Q: What does r2SCAN give for LiTi3O5 (space group Cm)?
A: The net spin moment is 0.00 Bohr magnetons per atom.

Task: estimate the r2SCAN result for monoclinic Na2Li3CuO4 (space group C2/m, No. 12).
Answer: net spin moment 0.00 Bohr magnetons per atom